DFT results

Th4Pd5Bi (Immm, No. 71) was studied in DFT-PBE, where its width of the middle 80% of the filled Pd d states equals 2.13 eV.